Simulation summary

According to SevenNet-0 (machine-learned potential), NbMnFe4 (P63mc) has a minimum optical phonon frequency ω_min at the Γ point (imaginary modes negative) of 81.01 cm⁻¹. According to rev-vdW-DF2, SrCaBr4 (P4/nmm) has an E_f of -2.14 eV atom⁻¹.